Mg₂Al₂Te₄Se (P3̄m1) (-1% [11̄00] uniaxial strain) was studied in HSE06+D3, where its computed band gap equals 1.4 eV.

HfTaNb (Imma) was studied in HISS+SOC, where its computed band gap equals 0.0 eV.

Within TASK, AlSCl (P3m1) (+1% [11̄00] uniaxial strain) is found to have a computed band gap of 5.2 eV.

When unstrained ZnS (phase not stated) is measured, the band gap is 3.6 eV (bulk). ZnS (P63mc) (+3% biaxial strain in the (0001) plane) was studied in PBEsol, where its computed band gap equals 1.8 eV.

Within HSEsol+SOC, ZrVNb₂N₄ (Pmm2) is found to have a computed band gap of 0.0 eV.

Cu₂Te₂S (C2/m) (under biaxial strain of -3% in the (001) plane) was studied in HSE06, where its computed band gap equals 0.0 eV.

Within DSH, Na₂YBiTe₄ (P2/m) is found to have a computed band gap of 2.1 eV.

As measured, unstrained Pt0.5Ni0.5 (alloy, disordered fcc, Fm-3m) has a band gap of 0 eV (a metal, no gap). Within LDA+SOC, PtNi (R3̄m) (ε_biax = +1% in the (112̄0) plane, all other strains zero) is found to have a computed band gap of 0.0 eV.